Simulation summary

Crystal & Case & Functional & Remark & Reverse barrier [eV] \\
\hline
an O vacancy near the interface of amorphous HfO2 on amorphous InGaZn4O7 & 1.8 Å into the amorphous HfO2 from interface 1, total charge +2, reaction: H in the O vacancy + H on a nearby anion → the vacancy + H2 & r²SCAN & one path at one site in one model; may include a change elsewhere in the stack; not checked against measurements & 0.82 \\
bare (111) facet of bixbyite-structured In$_2$O$_3$ & ligand transfer O* + SF4 → O-SF3* + F*, which hands F to a top In atom (originally bonded to 5 O), in-plane supercell area: 1.78 nm2 & r²SCAN+rVV10 & not checked against measurements; a lower path may exist; other bonds change too; the ligand ends on another atom & 1.74 \\